First-principles data

Task: estimate the r2SCAN result for Cd on Ta's site in Aurivillius-phase SrBi2Ta2O9 (Cmc21).
Answer: number of unpaired electrons in the +1 charge state 0.0, number of unpaired electrons in the 0 charge state 1, number of unpaired electrons in the -3 charge state 0.0 and local magnetic moment on the Cd atom in charge state 0, within its PAW sphere 0.02 μB

Task: estimate the r2SCAN result for the Be$_\text{Zn}$ defect in ordered Mg$_{0.5}$Zn$_{0.5}$O (No. 26) (chemically ordered alloy).
Answer: number of unpaired electrons in the +1 charge state 1 and number of unpaired electrons in the 0 charge state 0.0

Q: What does r2SCAN give for the N$_\text{i}$ defect in ordered In$_{0.25}$Al$_{0.75}$P (No. 215) (chemically ordered alloy) (remark: the spin is unsure; a lower state may be missing)?
A: The number of unpaired electrons in the +2 charge state is 1, the number of unpaired electrons in the +1 charge state is 0.0, the number of unpaired electrons in the 0 charge state is 1, the number of unpaired electrons in the -1 charge state is 0.0, the local magnetic moment on the N atom in charge state +2, within its PAW sphere is 0.24 μB and the local magnetic moment on the N atom in charge state 0, within its PAW sphere is 0.09 μB.

Q: What does r2SCAN give for the Au$_\text{Si}$ defect in zircon-type HfSiO$_4$ (remark: the spin is unsure)?
A: The number of unpaired electrons in the +1 charge state is 0.0, the number of unpaired electrons in the 0 charge state is 1, the number of unpaired electrons in the -1 charge state is 0.0, the number of unpaired electrons in the -2 charge state is 1, the number of unpaired electrons in the -3 charge state is 0.0 and the local magnetic moment on the Au atom in charge state 0, within its PAW sphere is 0.28 μB.

Q: What does r2SCAN give for the Zn$_\text{In}$ defect in ordered In$_{0.5}$Al$_{0.5}$P (No. 115)?
A: The number of unpaired electrons in the 0 charge state is 1, the number of unpaired electrons in the -1 charge state is 0.0 and the local magnetic moment on the Zn atom in charge state 0, within its PAW sphere is 0.03 μB.

Q: What does r2SCAN give for the Ru$_\text{In}$ defect in ordered In$_{0.25}$Al$_{0.75}$As (No. 215) (chemically ordered alloy) (remark: the spin is unsure)?
A: The number of unpaired electrons in the +1 charge state is 0.0, the number of unpaired electrons in the 0 charge state is 1, the number of unpaired electrons in the -1 charge state is 2, the number of unpaired electrons in the -2 charge state is 3, the local magnetic moment on the Ru atom in charge state 0, within its PAW sphere is 0.59 μB and the local magnetic moment on the Ru atom in charge state -1, within its PAW sphere is 1.23 μB.

Q: What does r2SCAN give for interstitial Mg in rhombohedral BaTiO3 (R3m) (remark: a lower state may be missing)?
A: The number of unpaired electrons in the +2 charge state is 0.0 and the number of unpaired electrons in the +1 charge state is 1.